ZrC2 (P6/mmm) was studied in BEEF-vdW, where its formation energy equals 0.7 eV per atom.